- cubic AlCoIrTi [F-43m, No. 216]: DFT-r2SCAN mean atomic volume 13.4 Å3/atom